non-crystalline In–Ga–Zn oxide with [In]:[Ga]:[Zn] = 2:2:1, O atom (bonded to 2 Ga and 1 Zn at 1.78 to 1.98 Å), undefected host, quenched structure no. 5 | DFT-r2SCAN (remark: such values missed their lab check; a learned potential made the glass) | nuclear quadrupole coupling constant C_Q of ¹⁷O: -4.21 MHz | electric field gradient asymmetry parameter: 0.84
amorphous InGaZnO4, O atom (bonded to 1 Ga and 2 Zn; 3.90 Å from the defect) at an O vacancy (charge +2; the missing O was bonded to 2 In and 1 Zn; nearest metals Zn at 2.1 Å, In at 2.2 Å, In at 2.4 Å, Ga at 3.1 Å and Ga at 3.4 Å) | DFT-r2SCAN (remark: such values missed their lab check; a learned potential made the glass) | nuclear quadrupole coupling constant C_Q of ¹⁷O: -2.78 MHz | electric field gradient asymmetry parameter: 0.81
Ga2O3 in the amorphous state, O atom (bonded to 3 Ga at 1.86 to 1.93 Å), undefected host, quenched structure no. 1 | r²SCAN with semicore states (remark: such values missed their lab check; a learned potential made the glass) | nuclear quadrupole coupling constant C_Q of ¹⁷O: 6.14 MHz
amorphous In-Ga oxide (In:Ga = 1:1), O atom (bonded to 1 In and 2 Ga; 3.87 Å from the defect) at an O vacancy holding one H (charge +1; as H on metal; the missing O was bonded to 1 In and 2 Ga; nearest metals Ga at 1.8 Å, Ga at 2.2 Å, In at 2.5 Å, Ga at 2.8 Å and In at 3.6 Å) | DFT-r2SCAN (remark: such values missed their lab check; a learned potential made the glass) | nuclear quadrupole coupling constant C_Q of ¹⁷O: 4.15 MHz | electric field gradient asymmetry parameter: 0.60
non-crystalline In–Ga–Zn oxide with [In]:[Ga]:[Zn] = 1:1:4, O atom (bonded to 1 In and 3 Zn; 3.11 Å from the defect) at an O vacancy holding one H (charge -1; as H on metal; the missing O was bonded to 4 Zn; nearest metals Zn at 1.9 Å, Zn at 2.1 Å, Zn at 2.1 Å, Zn at 2.8 Å and Zn at 3.0 Å) | DFT-r2SCAN (remark: such values missed their lab check; a learned potential made the glass; it may ionize in a larger cell; metals trap two of the electrons, and in HSE06 such forms are almost never as stable as charge +1; the sign means little, as η is near 1) | nuclear quadrupole coupling constant C_Q of ¹⁷O: 1.89 MHz | electric field gradient asymmetry parameter: 0.94
amorphous In-Ga-Zn oxide (In:Ga:Zn = 2:1:1), O atom (bonded to 2 In and 1 Zn at 1.86 to 2.12 Å), defect-free, quenched sample 6 | DFT-r2SCAN (remark: such values missed their lab check; a learned potential made the glass) | nuclear quadrupole coupling constant C_Q of ¹⁷O: 3.10 MHz | electric field gradient asymmetry parameter: 0.29
non-crystalline In–Ga–Zn oxide with [In]:[Ga]:[Zn] = 1:3:2, O atom (neighbours Ga at 1.91 Å (which has 4 O), In at 2.14 Å (5 O), In at 2.14 Å (5 O), Zn at 2.43 Å (4 O); 2.69 Å from the defect) at an O vacancy holding one H (charge -1; as H on metal; the missing O was bonded to 1 In and 2 Ga; nearest metals Ga at 1.5 Å, Ga at 1.7 Å, In at 2.7 Å, Zn at 3.1 Å and In at 3.5 Å) | DFT-r2SCAN (remark: such values missed their lab check; a learned potential made the glass; metals trap two of the electrons, and in HSE06 such forms are almost never as stable as charge +1) | nuclear quadrupole coupling constant C_Q of ¹⁷O: 2.23 MHz | electric field gradient asymmetry parameter: 0.17
In2O3 in the amorphous state, O atom (bonded to 4 In; 3.88 Å from the defect) at an O vacancy holding two H (charge 0; as two H on metals; the missing O was bonded to 4 In; nearest metals In at 2.1 Å, In at 2.4 Å, In at 2.7 Å, In at 2.8 Å and In at 3.5 Å) | HSE06 on r²SCAN geometries (remark: such values missed their lab check; a learned potential made the glass; includes a lasting rearrangement of the glass) | nuclear quadrupole coupling constant C_Q of ¹⁷O: -2.20 MHz
non-crystalline In–Ga–Zn oxide with [In]:[Ga]:[Zn] = 1:1:2, O atom (bonded to 1 Ga and 2 Zn; 3.24 Å from the defect) at an O vacancy holding one H (charge +1; as H on metal; the missing O was bonded to 2 In and 2 Zn; nearest metals Zn at 1.9 Å, In at 2.1 Å, In at 2.5 Å, Zn at 3.0 Å and Ga at 3.4 Å) | LAK on r²SCAN geometries (remark: such values missed their lab check; a learned potential made the glass) | nuclear quadrupole coupling constant C_Q of ¹⁷O: 3.16 MHz
amorphous In-Ga-Zn oxide (In:Ga:Zn = 4:2:3), O atom (bonded to 1 In, 2 Ga and 1 Zn at 2.00 to 2.13 Å), defect-free, quenched sample 4 | HSE06 on r²SCAN geometries (remark: such values missed their lab check; a learned potential made the glass) | nuclear quadrupole coupling constant C_Q of ¹⁷O: 1.16 MHz
indium zinc oxide (amorphous, 1 In per 3 Zn), O atom (bonded to 2 In and 2 Zn; 3.91 Å from the defect) at interstitial H (charge -1; as a hydroxyl; nearest metals Zn at 2.4 Å, Zn at 2.5 Å, Zn at 2.6 Å, Zn at 2.6 Å and Zn at 2.7 Å) | DFT-r2SCAN (remark: such values missed their lab check; a learned potential made the glass; it may ionize in a larger cell; metals trap two of the electrons, and in HSE06 such forms are almost never as stable as charge +1) | nuclear quadrupole coupling constant C_Q of ¹⁷O: -1.87 MHz | electric field gradient asymmetry parameter: 0.83
indium zinc oxide (amorphous, 5 In per 1 Zn), O atom (bonded to 3 In; 3.62 Å from the defect) at interstitial H (charge -1; as a hydroxyl; nearest metals Zn at 2.4 Å, Zn at 2.5 Å, In at 2.7 Å, In at 2.7 Å and In at 3.5 Å) | HSE06 on r²SCAN geometries (remark: such values missed their lab check; a learned potential made the glass; it may ionize in a larger cell; metals trap two of the electrons, and in HSE06 such forms are almost never as stable as charge +1; includes a lasting rearrangement of the glass) | nuclear quadrupole coupling constant C_Q of ¹⁷O: 5.13 MHz
gallium zinc oxide (amorphous, 1 Ga per 5 Zn), O atom (bonded to 4 Zn; 3.58 Å from the defect) at an O vacancy holding two H (charge 0; as two H on metals; the missing O was bonded to 4 Zn; nearest metals Zn at 1.7 Å, Zn at 1.8 Å, Zn at 2.8 Å, Zn at 2.9 Å and Zn at 3.7 Å) | HSE06 on r²SCAN geometries (remark: such values missed their lab check; a learned potential made the glass) | nuclear quadrupole coupling constant C_Q of ¹⁷O: 1.62 MHz
gallium zinc oxide (amorphous, 5 Ga per 1 Zn), O atom (bonded to 2 Ga and 1 Zn at 1.86 to 1.94 Å), undefected host, quenched structure no. 2 | HSE06 on r²SCAN geometries (remark: such values missed their lab check; a learned potential made the glass) | nuclear quadrupole coupling constant C_Q of ¹⁷O: 5.81 MHz
indium gallium oxide (amorphous, 3 In per 1 Ga), O atom (bonded to 3 In and 1 Ga; 3.95 Å from the defect) at interstitial H (charge -1; as H on metal; nearest metals In at 1.8 Å, In at 1.9 Å, Ga at 2.8 Å, Ga at 3.2 Å and In at 3.5 Å) | HSE06 on r²SCAN geometries (remark: such values missed their lab check; a learned potential made the glass; usually not the lowest form at this charge) | nuclear quadrupole coupling constant C_Q of ¹⁷O: 2.55 MHz
gallium zinc oxide (amorphous, 1 Ga per 1 Zn), O atom (bonded to 2 Ga and 1 Zn; 3.21 Å from the defect) at interstitial H (charge -1; as a hydroxyl; nearest metals Ga at 2.5 Å, Ga at 2.5 Å, Zn at 2.5 Å, Zn at 2.6 Å and Zn at 2.8 Å) | LAK on r²SCAN geometries (remark: such values missed their lab check; a learned potential made the glass; metals trap two of the electrons, and in HSE06 such forms are almost never as stable as charge +1) | nuclear quadrupole coupling constant C_Q of ¹⁷O: 5.26 MHz